Computed values

Task: estimate the LDA result for Al1 As5 Ga6 P2 (R3m) (+1% uniaxial strain along [0001]).
Answer: m_e* 0.05 m_e

Task: estimate the PBEsol result for Mg2 S3 Sn1 (P-3m1).
Answer: reciprocal of the direction-averaged inverse hole effective mass 0.437 m_e, VRH shear modulus G 39.69 GPa, VRH-averaged elastic modulus E 100.5 GPa, elastic stiffness constant C11 115.8 GPa and elastic stiffness constant C12 42.78 GPa

Q: What does MACE-MPA-0 (machine-learned potential) give for I1 K1 S3 (R3m)?
A: The formation energy per atom is 0.00 eV atom⁻¹.

Task: estimate the MACE-MPA-0 (machine-learned potential) result for As5 In6 P1 (Cm) (-3% biaxial strain in the (100) plane).
Answer: ΔE vs. the undeformed cell 9.878 meV/atom and average in-plane normal stress (+ tensile, − compressive) -1.847 GPa